Relaxed structures from a DFT study of interstitial O near the interface of amorphous Al2O3 on amorphous In3GaZn2O8

They can include metastable forms and reference structures, such as a clean host or a free molecule. Learned potentials proposed many of the starting structures, and made any amorphous part.

A periodic cell (Al52Ga10In30O159Zn20, charge -2), relaxed in r2SCAN:
271
Lattice="11 0 0 0 11 0 0 0 26.1985" pbc="T T T"
O 7.54 9.441 0.237
O 0.367 10.12 0.208
In 8.324 3.497 0.273
In 2.563 3.737 0.594
O 5.586 7.124 0.609
Zn 3.576 0.346 0.727
Zn 6.875 0.178 0.797
Ga 5.757 5.23 1.025
O 9.27 5.167 0.998
O 5.979 3.156 1.113
In 3.504 7.453 1.079
In 9.402 9.137 1.093
O 1.349 7.766 1.162
O 3.874 5.201 1.397
In 0.112 6.066 1.395
Zn 0.051 2.457 1.56
O 9.181 2.26 1.69
O 3.287 9.69 1.721
O 3.293 2.032 1.896
Zn 1.347 9.739 1.955
O 1.056 3.988 2.258
O 5.841 0.1 2.443
O 9.433 7.504 2.424
O 0.859 0.832 2.554
O 8.854 10.526 2.593
O 6.541 5.609 2.743
Zn 8.474 5.707 2.684
In 5.346 2.12 2.769
O 3.937 7.27 3.151
Zn 4.119 5.171 3.397
Ga 10.342 0.126 3.491
Ga 2.338 1.572 3.47
Zn 8.854 2.729 3.513
O 0.564 6.533 3.614
O 0.252 9.468 3.647
In 4.278 9.466 3.566
O 7.154 1.964 3.947
O 9.433 4.502 4.018
Ga 10.178 7.747 4.138
O 4.71 3.508 4.175
O 6.151 8.924 4.2
In 7.266 10.707 4.175
O 3.503 0.36 4.281
In 0.64 4.447 4.293
Zn 2.311 7.13 4.279
O 10.007 1.497 4.616
In 6.426 6.882 4.554
O 2.665 5.292 4.804
O 1.753 2.589 4.899
O 8.533 7.144 5.038
O 2.929 8.713 5.238
Zn 1.173 9.511 5.411
In 6.28 2.875 5.633
O 8.79 10.169 5.649
O 6.844 4.995 5.666
O 10.823 8.127 5.92
O 6.302 0.502 5.987
Zn 4.277 0.502 6.051
In 8.954 4.973 6.077
In 3.09 3.929 6.233
O 0.118 4.889 6.278
O 5.172 6.948 6.261
In 9.168 1.057 6.515
Zn 1.157 1.629 6.568
O 4.457 2.386 6.599
O 8.091 2.953 6.757
In 8.845 8.404 6.901
O 1.092 10.685 6.904
Zn 0.363 6.593 7.079
In 3.879 8.231 7.145
Zn 5.88 5.501 7.316
O 10.575 2.148 7.475
O 4.291 10.272 7.586
O 9.345 6.414 7.673
O 2.091 2.88 7.787
O 1.756 7.769 7.904
O 4.153 4.753 8.033
In 6.434 10.769 8.002
O 7.165 8.754 8.088
Ga 0.882 9.485 8.264
O 8.365 0.57 8.424
In 3.982 2.547 8.701
O 5.95 1.759 8.882
In 7.788 2.808 8.884
O 6.813 4.848 8.911
O 10.147 9.151 8.874
In 0.325 3.056 9.162
Zn 8.611 5.637 9.305
O 4.399 8.013 9.259
O 9.406 3.889 9.771
In 3.915 10.065 9.835
O 3.257 1.017 9.901
Zn 2.18 7.499 9.866
O 1.781 9.62 9.878
In 4.754 5.256 10.014
In 6.557 8.234 10.064
In 9.261 0.105 10.249
O 6.02 10.308 10.179
O 10.906 1.285 10.282
O 1.72 3.858 10.46
O 8.48 7.234 10.47
Ga 10.115 8.121 10.483
Zn 1.549 0.46 10.681
O 4.529 3.294 10.686
O 0.458 6.939 10.741
Zn 5.921 1.513 10.852
O 7.939 1.697 10.893
O 3.126 6.322 11.057
O 5.989 6.441 11.171
Ga 2.927 2.919 11.601
O 9.816 9.577 11.649
In 1.278 5.372 12
O 3.657 9.514 11.999
In 9.095 2.94 12.069
Zn 7.875 6.456 12.217
O 2.107 1.412 12.289
In 4.461 7.453 12.268
O 6.239 8.616 12.489
O 5.237 1.281 12.611
O 10.795 3.927 12.575
O 8.03 4.667 12.751
Zn 5.368 10.371 12.754
O 2.852 4.218 12.904
O 10.03 1.296 13.27
O 8.655 7.684 13.549
Ga 9.872 9.102 13.507
Ga 0.845 1.454 13.597
In 2.384 9.357 13.65
O 0.525 8.371 13.862
O 3.387 7.457 13.972
Ga 5.847 2.153 14.085
O 7.688 2.4 14.112
O 0.642 5.714 14.165
O 5.718 3.992 14.331
Al 10.869 4.169 14.33
Al 7.637 4.24 14.425
Zn 3.845 4.505 14.411
In 7.025 8.515 14.526
O 1.33 10.932 14.513
O 6.074 10.334 14.594
O 0.934 2.838 14.782
O 9.288 10.009 15.03
In 9.107 1.189 15.197
Al 0.539 7.135 15.166
O 9.364 4.068 15.273
O 7.339 5.732 15.445
O 5.039 1.595 15.709
O 3.049 9.352 15.693
Al 3.611 7.608 15.821
O 4.017 5.752 15.94
O 5.548 7.637 15.856
Al 5.932 0.105 16.149
O 1.909 6.898 16.23
O 10.125 7.409 16.172
Al 1.804 10.511 16.226
O 2.983 3.535 16.261
Al 5.75 5.778 16.371
O 7.505 0.739 16.466
Al 8.626 6.523 16.466
Al 1.232 2.608 16.562
O 7.931 8.241 16.617
Al 2.323 5.188 16.671
Al 9.562 9.302 16.745
O 2.117 1.112 16.833
O 10.424 1.992 16.765
Al 4.503 2.845 16.879
O 0.633 4.348 16.953
O 0.37 9.725 16.974
Al 9.737 3.635 17.195
O 5.745 4.112 17.205
O 5.444 9.87 17.334
Al 6.336 8.238 17.464
O 8.845 5.207 17.649
O 8.115 2.818 17.78
O 6.568 6.387 17.93
O 3.964 7.745 17.863
Al 7.274 4.303 18.131
O 8.847 10.336 18.054
Al 8.055 1.007 18.182
O 2.641 10.266 18.24
O 4.227 1.996 18.37
O 2.554 5.284 18.419
Al 4.099 9.408 18.373
Al 2.539 1.123 18.674
O 1.451 2.602 18.696
Al 0.942 9.591 18.686
Al 2.815 6.921 18.934
Al 1.086 4.382 19.046
O 6.486 0.588 19.101
O 10.264 3.587 19.102
O 1.492 7.982 19.2
O 6.68 8.499 19.211
O 10.386 9.039 19.413
O 0.799 0.263 19.467
Al 10.846 1.92 19.476
O 0.085 5.785 19.486
O 9.261 1.155 19.605
Al 7.198 6.805 19.652
Al 5.113 1.544 19.866
O 7.472 4.727 19.864
Al 9.442 5.066 19.886
Al 9.392 10.387 19.924
O 8.921 6.836 19.976
Al 10.746 7.435 19.956
O 4.53 9.389 20.16
Al 6.396 10.047 20.166
O 3.394 0.921 20.354
O 3.533 6.742 20.527
O 5.891 2.857 20.901
O 1.885 4.31 20.859
O 5.977 6.409 20.896
O 7.976 10.086 20.941
O 0.484 1.939 21.211
Al 0.86 0.197 21.341
Al 6.138 4.654 21.28
Al 4.86 7.79 21.297
O 5.599 0.375 21.358
Al 3.781 10.528 21.442
O 2.054 9.883 21.535
O 9.78 4.687 21.647
Al 2.978 5.491 21.615
O 10.324 10.451 21.645
O 0.167 7.423 21.668
Al 1.42 3.094 22.042
O 6.147 8.754 22.068
Al 6.46 1.72 22.2
O 4.385 4.565 22.204
Al 1.709 8.169 22.387
Al 0.158 5.753 22.525
Al 7.613 9.501 22.546
O 3.605 8.275 22.566
O 8.137 2.171 22.676
O 7.18 4.781 22.804
O 1.945 6.306 22.776
Al 8.758 3.898 22.863
O 2.784 2.379 22.964
O 0.695 4.051 23.279
Al 10.464 10.018 23.33
O 3.967 10.899 23.269
O 0.95 0.433 23.427
O 9.015 8.866 23.427
Al 4.146 3.371 23.486
O 5.59 2.345 23.648
O 7.062 10.966 23.579
Al 2.606 0.829 23.828
O 10.115 5.964 23.934
O 0.755 8.834 23.856
O 5.029 6.419 24.085
Al 8.351 1.198 24.188
Al 6.576 5.724 24.202
Al 4.122 7.866 24.185
Al 5.4 10.728 24.304
Al 9.308 7.395 24.426
O 9.313 3.509 24.532
O 9.787 0.262 24.555
O 7.594 7.073 24.813
O 5.338 9.054 24.841
Al 0.015 4.033 24.883
Al 0.475 0.667 25.31
O 4.019 3.37 25.268
O 2.8 8.024 25.335
O 2.315 0.687 25.523
O 7.447 1.739 25.619
Al 5.683 2.546 25.565
O 6.6 4.578 25.556
Al 1.008 8.453 25.62
O 5.177 0.714 25.791
O 0.386 2.414 25.795
Al 6.546 8.159 25.785
O 10.251 7.83 25.852
O 1.054 5.001 25.961

A periodic cell (Al52Ga10In30O159Zn20), relaxed in r2SCAN:
271
Lattice="11 0 0 0 11 0 0 0 26.1985" pbc="T T T"
O 7.55 9.484 0.246
O 0.349 10.079 0.215
In 8.25 3.533 0.398
In 2.562 3.747 0.643
O 5.552 7.175 0.629
Zn 6.951 0.247 0.817
Zn 3.621 0.337 0.78
O 9.237 5.194 1.017
Ga 5.739 5.283 1.051
In 3.475 7.46 1.104
In 9.403 9.115 1.084
O 5.989 3.199 1.151
O 1.323 7.741 1.163
O 3.861 5.222 1.416
In 0.101 6.038 1.427
Zn 0.05 2.437 1.629
O 9.184 2.25 1.714
O 3.281 9.675 1.744
O 3.302 2.04 1.915
Zn 1.346 9.721 1.964
O 1.046 3.991 2.272
O 5.854 0.119 2.429
O 9.446 7.503 2.419
O 0.865 0.801 2.559
O 8.855 10.527 2.572
Zn 8.464 5.737 2.722
In 5.344 2.129 2.792
O 6.531 5.637 2.76
O 3.931 7.26 3.172
Zn 4.12 5.185 3.419
Ga 10.332 0.102 3.5
Ga 2.344 1.545 3.469
Zn 8.867 2.73 3.54
O 0.566 6.518 3.627
O 0.247 9.448 3.638
In 4.278 9.449 3.582
O 7.163 1.967 3.95
O 9.439 4.507 4.019
Ga 10.188 7.743 4.134
In 7.262 10.697 4.149
O 4.711 3.525 4.202
O 6.153 8.918 4.202
O 3.53 0.359 4.279
In 0.645 4.439 4.319
Zn 2.309 7.122 4.3
O 10.04 1.499 4.611
In 6.413 6.884 4.58
O 2.655 5.289 4.827
O 1.766 2.58 4.881
O 8.536 7.128 5.023
O 2.947 8.711 5.238
Zn 1.182 9.491 5.38
In 6.306 2.875 5.636
O 8.825 10.15 5.585
O 6.843 4.993 5.687
O 10.839 8.105 5.914
Zn 4.296 0.496 6.047
O 6.325 0.478 5.98
In 8.953 4.989 6.067
In 3.135 3.892 6.199
O 0.107 4.84 6.313
O 5.166 6.943 6.29
In 9.151 1.034 6.473
Zn 1.171 1.584 6.509
O 4.502 2.371 6.606
O 8.13 2.946 6.746
In 8.859 8.404 6.867
O 1.185 10.653 6.87
Zn 0.379 6.566 7.069
In 3.88 8.252 7.147
Zn 5.86 5.479 7.327
O 10.613 1.958 7.518
O 4.278 10.302 7.618
O 2.112 2.834 7.727
O 9.356 6.422 7.662
O 1.777 7.753 7.877
O 7.159 8.734 8.038
In 6.416 10.748 7.998
O 4.165 4.715 8.072
Ga 0.917 9.463 8.216
O 8.347 0.54 8.376
In 3.984 2.536 8.694
O 10.163 9.147 8.804
O 5.937 1.706 8.893
In 7.776 2.759 8.851
O 6.825 4.805 8.916
In 0.366 3.007 9.091
Zn 8.63 5.587 9.255
O 4.352 8.044 9.273
O 9.438 3.838 9.703
Zn 2.264 7.482 9.819
O 1.786 9.649 9.844
In 3.919 10.121 9.864
O 3.212 1.091 10.011
In 6.55 8.187 9.984
In 4.83 5.173 10.052
In 9.255 0.043 10.159
O 6.041 10.244 10.198
O 10.815 1.346 10.399
O 1.816 3.7 10.389
O 8.493 7.184 10.418
Ga 10.149 8.033 10.352
O 0.52 6.882 10.626
Zn 1.445 0.415 10.678
O 4.628 3.221 10.704
Zn 5.957 1.604 10.903
O 7.947 1.642 10.87
O 3.186 6.266 11.037
O 6.001 6.465 11.166
Ga 2.995 2.686 11.54
O 9.828 9.497 11.527
In 1.424 5.257 11.841
In 9.247 2.899 11.853
O 3.701 9.538 11.99
Zn 7.873 6.321 12.122
O 2.074 1.248 12.331
In 4.437 7.469 12.258
O 10.814 4 12.455
O 7.955 4.483 12.594
O 6.21 8.583 12.578
O 5.289 1.236 12.675
Zn 5.489 10.356 12.747
O 2.889 4.013 12.825
O 10.008 1.352 13.315
Ga 9.884 8.945 13.31
O 8.653 7.55 13.474
Ga 0.827 1.435 13.629
In 2.438 9.503 13.631
O 0.609 8.395 13.712
O 0.948 5.63 14.014
O 3.336 7.532 13.958
Ga 5.875 2.057 14.188
O 5.66 3.895 14.236
Al 10.925 4.233 14.185
Al 7.533 4.201 14.286
Zn 3.792 4.403 14.368
O 7.69 2.399 14.461
In 7.049 8.461 14.499
O 6.339 10.407 14.64
O 1.341 10.968 14.621
O 0.898 2.88 14.753
Al 0.783 7.078 14.897
O 9.41 9.881 14.868
O 9.418 4.536 15.074
In 9.133 1.066 15.229
O 7.233 5.688 15.317
O 3.137 9.406 15.689
O 10.238 7.263 15.781
Al 3.625 7.632 15.785
O 5.189 1.525 15.884
O 3.992 5.746 15.858
O 5.543 7.622 15.86
Al 8.892 6.083 15.977
O 1.924 6.933 16.213
Al 6.124 0.038 16.253
O 2.985 3.526 16.272
Al 5.712 5.756 16.321
Al 10.048 8.989 16.285
Al 1.939 10.563 16.294
Al 1.211 2.66 16.519
O 7.873 8.009 16.562
O 10.374 2.085 16.71
Al 2.348 5.21 16.674
O 7.778 0.436 16.756
O 2.087 1.185 16.906
Al 4.501 2.821 16.933
O 0.636 4.358 17.014
O 0.466 9.747 16.971
O 5.717 4.11 17.158
Al 9.743 3.635 17.361
O 5.494 9.825 17.363
O 8.833 5.21 17.535
Al 6.264 8.131 17.512
O 8.784 8.755 17.473
O 8.024 2.905 17.833
O 3.957 7.776 17.887
O 6.463 6.315 17.981
Al 7.212 4.464 18.108
O 2.654 10.315 18.237
Al 7.904 1.235 18.325
O 2.553 5.334 18.427
Al 4.115 9.445 18.386
O 4.21 2.041 18.466
Al 0.924 9.664 18.732
Al 2.537 1.184 18.752
O 1.429 2.642 18.798
Al 2.771 6.979 18.947
Al 1.097 4.429 19.073
O 6.461 0.607 19.162
O 10.185 3.549 19.161
O 1.402 8.022 19.166
O 6.672 8.493 19.24
O 9.329 0.917 19.353
O 0.029 5.809 19.431
O 10.29 9.174 19.394
Al 10.877 1.912 19.521
O 0.841 0.295 19.558
Al 7.183 6.806 19.694
O 7.479 4.783 19.868
Al 9.418 5.093 19.936
Al 10.672 7.486 19.911
Al 5.081 1.578 19.979
O 8.904 6.866 20.024
O 4.502 9.422 20.172
Al 6.359 10.008 20.279
Al 9.478 10.407 20.277
O 3.348 0.955 20.445
O 3.458 6.802 20.556
O 1.825 4.371 20.902
O 5.936 6.423 20.923
O 5.915 2.873 20.971
O 7.96 10.184 21.035
O 0.418 1.97 21.272
Al 6.127 4.671 21.334
Al 4.826 7.804 21.315
O 5.575 0.405 21.395
Al 0.937 0.261 21.48
Al 3.775 10.536 21.502
O 9.821 4.684 21.622
O 0.141 7.465 21.631
O 2.048 9.877 21.554
Al 2.939 5.539 21.657
O 10.374 10.517 21.772
O 6.144 8.829 21.994
Al 1.363 3.148 22.087
O 4.351 4.602 22.218
Al 6.502 1.717 22.305
Al 1.682 8.197 22.396
Al 0.098 5.794 22.524
O 3.601 8.312 22.588
Al 7.548 9.599 22.649
O 8.166 2.309 22.69
O 7.172 4.867 22.844
O 1.879 6.344 22.815
O 2.744 2.451 23.014
Al 8.814 4.115 22.97
O 0.622 4.086 23.336
O 3.967 10.95 23.308
Al 10.431 10.038 23.447
O 1.005 0.466 23.451
Al 4.131 3.425 23.52
O 8.966 8.927 23.476
O 7.03 0.104 23.57
O 5.576 2.409 23.692
O 9.806 5.914 23.776
Al 2.641 0.9 23.898
O 0.725 8.844 23.869
O 4.975 6.453 24.09
Al 6.525 5.779 24.239
Al 4.109 7.922 24.216
Al 8.528 1.516 24.264
Al 5.405 10.812 24.35
Al 9.22 7.403 24.422
O 9.82 0.344 24.598
O 9.33 3.378 24.603
O 7.524 7.134 24.845
O 5.35 9.111 24.828
Al 0.056 3.876 24.968
O 3.994 3.396 25.304
Al 0.523 0.627 25.378
O 2.785 8.055 25.354
O 2.343 0.639 25.575
Al 5.672 2.591 25.597
O 6.573 4.625 25.584
Al 0.994 8.424 25.63
O 7.447 1.799 25.656
O 5.18 0.77 25.834
O 10.238 7.785 25.806
Al 6.517 8.225 25.833
O 0.455 2.357 25.869
O 1.01 4.975 25.973

A periodic cell (Al52Ga10In30O159Zn20, charge +1, net moment 1 μB), relaxed in r2SCAN:
271
Lattice="11 0 0 0 11 0 0 0 26.1985" pbc="T T T"
O 7.547 9.481 0.243
O 0.336 10.072 0.213
In 8.258 3.52 0.398
In 2.566 3.752 0.641
O 5.56 7.175 0.655
Zn 6.932 0.244 0.788
Zn 3.6 0.336 0.761
O 9.229 5.184 1.034
Ga 5.743 5.278 1.056
In 3.475 7.455 1.108
In 9.402 9.11 1.07
O 5.982 3.194 1.155
O 1.317 7.735 1.165
O 3.863 5.222 1.43
In 0.092 6.033 1.408
Zn 0.064 2.422 1.619
O 9.196 2.241 1.722
O 3.273 9.678 1.743
O 3.302 2.03 1.916
Zn 1.337 9.705 1.963
O 1.054 3.978 2.272
O 5.868 0.108 2.426
O 9.438 7.505 2.417
O 0.871 0.794 2.58
O 8.87 10.517 2.576
Zn 8.464 5.73 2.735
In 5.345 2.12 2.791
O 6.527 5.626 2.779
O 3.922 7.263 3.185
Zn 4.114 5.175 3.427
Ga 10.342 0.086 3.512
Ga 2.359 1.534 3.474
Zn 8.886 2.71 3.545
O 0.559 6.51 3.626
In 4.262 9.445 3.58
O 0.258 9.436 3.655
O 7.17 1.962 3.95
O 9.45 4.488 4.031
Ga 10.186 7.741 4.125
In 7.266 10.675 4.113
O 4.705 3.51 4.219
O 3.577 0.374 4.287
In 0.649 4.44 4.313
Zn 2.299 7.12 4.304
O 6.121 8.928 4.263
In 6.402 6.878 4.575
O 10.045 1.466 4.654
O 2.647 5.279 4.837
O 1.769 2.563 4.896
O 8.53 7.095 5.018
O 2.912 8.725 5.249
Zn 1.15 9.488 5.426
O 8.827 10.086 5.548
In 6.324 2.872 5.637
O 6.851 4.965 5.706
O 10.832 8.073 5.916
Zn 4.373 0.478 6.041
O 6.439 0.52 6.025
In 8.961 4.994 6.063
In 3.141 3.865 6.192
O 0.122 4.808 6.335
O 5.129 6.882 6.261
In 9.053 0.96 6.445
Zn 1.128 1.599 6.495
O 4.512 2.349 6.618
O 8.186 2.946 6.761
In 8.865 8.369 6.867
O 0.989 10.697 6.894
Zn 0.387 6.551 7.083
In 3.883 8.227 7.126
Zn 5.858 5.462 7.332
O 10.524 2.139 7.434
O 4.325 10.269 7.581
O 9.366 6.397 7.669
O 2.076 2.788 7.752
O 1.763 7.768 7.879
O 7.162 8.709 8.008
In 6.452 10.733 8.033
O 4.148 4.676 8.061
Ga 0.883 9.471 8.256
O 8.395 0.544 8.399
In 4.005 2.509 8.696
O 10.146 9.128 8.843
O 5.976 1.708 8.914
In 7.801 2.768 8.874
O 6.827 4.803 8.913
In 0.384 3.109 9.136
O 4.394 7.987 9.226
Zn 8.629 5.594 9.275
O 9.451 3.849 9.742
Zn 2.227 7.491 9.832
O 1.822 9.617 9.845
In 3.968 10.046 9.85
O 3.322 1.013 9.955
O 10.957 1.223 10.047
In 4.77 5.21 10.035
In 6.567 8.142 9.953
In 9.278 0.062 10.222
O 6.089 10.201 10.188
O 1.809 3.817 10.425
O 8.49 7.182 10.44
Ga 10.131 8.057 10.415
Zn 1.571 0.442 10.621
O 4.601 3.247 10.7
O 0.492 6.892 10.659
Zn 5.942 1.583 10.898
O 7.981 1.67 10.885
O 3.164 6.311 11.051
O 5.997 6.444 11.155
Ga 2.988 2.843 11.584
O 9.833 9.525 11.583
In 1.369 5.346 11.931
In 9.135 2.966 11.996
O 3.738 9.518 11.984
O 2.06 1.38 12.243
Zn 7.863 6.397 12.181
In 4.472 7.439 12.291
O 10.785 3.998 12.524
O 6.246 8.545 12.608
O 5.325 1.218 12.665
O 7.948 4.571 12.706
Zn 5.51 10.327 12.761
O 2.895 4.142 12.87
O 10.014 1.328 13.24
Ga 9.908 8.991 13.395
O 8.703 7.572 13.518
Ga 0.827 1.482 13.569
In 2.45 9.439 13.609
O 0.618 8.38 13.735
O 3.381 7.515 13.988
O 0.868 5.681 14.068
Ga 5.918 2.025 14.18
O 5.675 3.857 14.277
Al 10.904 4.254 14.268
O 7.745 2.399 14.408
Al 7.51 4.214 14.38
Zn 3.84 4.441 14.41
In 7.063 8.459 14.538
O 1.35 10.98 14.497
O 6.345 10.428 14.63
O 0.9 2.877 14.75
O 9.429 9.918 14.947
Al 0.735 7.121 14.992
In 9.181 1.056 15.221
O 9.423 4.5 15.257
O 7.223 5.686 15.395
O 3.099 9.418 15.675
Al 3.626 7.653 15.841
O 5.245 1.555 15.897
O 4.007 5.761 15.892
O 10.252 7.287 15.931
O 5.547 7.665 15.922
Al 8.833 6.21 16.092
Al 6.143 0.05 16.248
O 1.932 6.93 16.238
Al 1.849 10.56 16.177
O 3.004 3.523 16.273
Al 5.706 5.839 16.404
O 8.02 8.125 16.446
Al 1.234 2.648 16.521
Al 9.775 8.963 16.482
O 10.389 2.081 16.702
Al 2.362 5.212 16.676
O 7.808 0.413 16.754
O 2.087 1.143 16.856
Al 4.538 2.857 16.928
O 0.418 9.737 16.931
O 0.657 4.359 16.981
Al 9.755 3.698 17.235
O 5.701 4.177 17.228
O 5.542 9.831 17.362
Al 6.515 8.225 17.463
O 8.858 5.268 17.629
O 8.026 2.941 17.752
O 3.84 7.787 17.867
O 6.543 6.398 17.983
Al 7.232 4.489 18.119
O 9.192 9.081 18.215
Al 7.901 1.281 18.288
O 2.696 10.318 18.264
O 4.225 2.042 18.44
O 2.537 5.334 18.433
Al 4.155 9.418 18.359
Al 1.001 9.702 18.625
Al 2.582 1.175 18.694
O 1.447 2.611 18.733
Al 2.686 6.995 18.934
O 10.213 3.556 19.093
Al 1.092 4.402 19.05
O 6.477 0.646 19.155
O 1.297 8.057 19.17
O 6.727 8.542 19.238
O 9.309 0.983 19.342
O 10.184 9.215 19.305
O 0.054 5.797 19.441
O 0.786 0.249 19.525
Al 10.887 1.919 19.456
Al 7.188 6.839 19.702
O 7.473 4.793 19.877
Al 9.415 5.079 19.873
Al 10.676 7.437 19.926
Al 5.083 1.601 19.964
O 8.922 6.881 20.01
O 4.522 9.422 20.159
Al 6.365 10.033 20.274
Al 9.438 10.527 20.294
O 3.333 0.971 20.42
O 3.402 6.835 20.538
O 1.829 4.339 20.874
O 5.911 6.44 20.896
O 5.902 2.889 20.966
O 7.953 10.237 21.063
O 0.427 1.951 21.218
Al 6.117 4.688 21.325
Al 4.804 7.819 21.296
Al 0.964 0.246 21.431
O 5.563 0.422 21.379
O 2.078 9.867 21.534
Al 3.787 10.561 21.472
O 9.809 4.686 21.582
Al 2.921 5.533 21.621
O 0.128 7.496 21.627
O 10.419 10.444 21.713
O 6.144 8.833 21.982
Al 1.354 3.129 22.064
O 4.339 4.622 22.207
Al 6.488 1.735 22.3
Al 1.696 8.19 22.391
Al 0.078 5.783 22.499
O 3.599 8.275 22.6
O 8.159 2.309 22.677
Al 7.535 9.602 22.662
O 7.164 4.876 22.835
O 1.849 6.324 22.782
Al 8.812 4.126 22.95
O 2.738 2.454 23.008
O 0.592 4.063 23.309
O 3.966 10.947 23.289
O 0.997 0.46 23.41
Al 10.443 10.028 23.416
Al 4.119 3.442 23.515
O 8.968 8.927 23.461
O 7.012 0.105 23.573
O 5.569 2.428 23.688
O 9.783 5.908 23.744
Al 2.631 0.891 23.872
O 0.736 8.842 23.861
O 4.968 6.427 24.139
Al 6.528 5.768 24.245
Al 4.109 7.9 24.225
Al 8.522 1.519 24.252
Al 5.39 10.803 24.346
Al 9.215 7.399 24.407
O 9.818 0.337 24.56
O 9.32 3.376 24.594
O 7.522 7.133 24.843
O 5.343 9.102 24.831
Al 0.053 3.851 24.951
O 3.987 3.402 25.303
Al 0.512 0.612 25.358
O 2.781 8.039 25.359
O 2.329 0.617 25.548
Al 5.667 2.598 25.591
O 6.582 4.616 25.593
Al 0.992 8.415 25.623
O 7.445 1.794 25.654
O 5.169 0.771 25.827
O 10.239 7.767 25.793
Al 6.513 8.217 25.836
O 0.441 2.336 25.858
O 0.998 4.954 25.962
